Calculated properties

## isolated neutral La–Hg atom pair, lowest unrestricted SCF solution located
scalar-relativistic r2SCAN results
remark: spin-contaminated, so the true ground state's may differ
net number of unpaired electrons at 1 Å: 1

## isolated neutral Br–Rh atom pair, lowest unrestricted SCF solution located
scalar-relativistic r2SCAN results
net number of unpaired electrons at 1 Å: 0.00
net number of unpaired electrons at 1.1 Å: 2
net number of unpaired electrons at 1.2 Å: 2
net number of unpaired electrons at 1.3 Å: 2
net number of unpaired electrons at 1.4 Å: 2
net number of unpaired electrons at 1.5 Å: 2

## an isolated pair of neutral F and Ba atoms, lowest electronic state found, spin-unrestricted
scalar-relativistic r2SCAN results
net number of unpaired electrons at 1.8 Å: 1

## isolated neutral He–Sr atom pair, lowest unrestricted SCF solution located
scalar-relativistic ωB97M-V results
remark: unlike r2SCAN's
net number of unpaired electrons at 0.07 Å: 2
net number of unpaired electrons at 0.1 Å: 0.00
net number of unpaired electrons at 0.125 Å: 0.00
net number of unpaired electrons at 0.15 Å: 0.00
net number of unpaired electrons at 0.4 Å: 0.00
net number of unpaired electrons at 0.45 Å: 0.00

## isolated neutral Fe–Te atom pair, lowest unrestricted SCF solution located
scalar-relativistic PBE0 results
remark: unlike r2SCAN's
net number of unpaired electrons at 1 Å: 0.00
net number of unpaired electrons at 1.5 Å: 4

## isolated neutral I–Tl atom pair, lowest unrestricted SCF solution located
scalar-relativistic r2SCAN results
net number of unpaired electrons at 1.5 Å: 0.00
net number of unpaired electrons at 1.6 Å: 0.00
net number of unpaired electrons at 1.8 Å: 0.00
net number of unpaired electrons at 2 Å: 0.00
net number of unpaired electrons at 2.2 Å: 0.00
net number of unpaired electrons at 2.4 Å: 0.00

## isolated neutral Ge–Xe atom pair, lowest unrestricted SCF solution located
scalar-relativistic LDA results
remark: unlike r2SCAN's
net number of unpaired electrons at 0.35 Å: 2
net number of unpaired electrons at 0.4 Å: 2
net number of unpaired electrons at 0.45 Å: 2

## isolated neutral Na–Sc atom pair, lowest unrestricted SCF solution located
scalar-relativistic r2SCAN results
net number of unpaired electrons at 1.3 Å: 2
net number of unpaired electrons at 1.4 Å: 2
net number of unpaired electrons at 1.5 Å: 2
net number of unpaired electrons at 1.6 Å: 2
net number of unpaired electrons at 1.8 Å: 2
net number of unpaired electrons at 2 Å: 2

## isolated neutral Mn–Sb atom pair, lowest unrestricted SCF solution located
scalar-relativistic r2SCAN results
net number of unpaired electrons at 1 Å: 2
net number of unpaired electrons at 1.1 Å: 2
net number of unpaired electrons at 1.2 Å: 4
net number of unpaired electrons at 1.3 Å: 6
net number of unpaired electrons at 1.4 Å: 6
net number of unpaired electrons at 1.5 Å: 6

## isolated neutral Re–Hg atom pair, lowest unrestricted SCF solution located
scalar-relativistic ωB97M-V results
remark: unlike r2SCAN's
net number of unpaired electrons at 0.7 Å: 1

## an isolated pair of neutral Cl and Tc atoms, lowest electronic state found, spin-unrestricted
scalar-relativistic r2SCAN results
net number of unpaired electrons at 1.2 Å: 0.00
net number of unpaired electrons at 1.3 Å: 4
net number of unpaired electrons at 1.4 Å: 4
net number of unpaired electrons at 1.5 Å: 4
net number of unpaired electrons at 1.6 Å: 4
net number of unpaired electrons at 1.8 Å: 4

## isolated neutral S–Ba atom pair, lowest unrestricted SCF solution located
scalar-relativistic r2SCAN results
net number of unpaired electrons at 0.7 Å: 2
net number of unpaired electrons at 0.8 Å: 2
net number of unpaired electrons at 0.9 Å: 2
net number of unpaired electrons at 1 Å: 2
net number of unpaired electrons at 1.1 Å: 2
net number of unpaired electrons at 1.2 Å: 2